| Crystal | Symmetry | System | Method | Ti-N bond length (most elongated or least shortened bond) under a compressive strain of 10% [Å] | Ti-N bond length (most elongated or least shortened bond) under a compressive strain of 12% [Å] | Ti-N bond length (most elongated or least shortened bond) under a compressive strain of 14% [Å] | Ti-N bond length (most elongated or least shortened bond) under a compressive strain of 16% [Å] | Ti-N bond length (most elongated or least shortened bond) under a compressive strain of 18% [Å] | Ti-N bond length (most elongated or least shortened bond) under a compressive strain of 19.3% [Å] |
|---|---|---|---|---|---|---|---|---|---|
| TiN | Fm3̄m, #225 | in compression along [111], other stresses relaxed | r²SCAN | 2.090 | 2.088 | 2.088 | 2.089 | 2.092 | 2.096 |